According to DFT (r2SCAN), the (201) facet of LuRuB2 (Pnma) has a surface energy of 2.46 J/m2. According to r2SCAN+D4, LiAgCl4 (C2/c) has a bulk modulus of 16 GPa.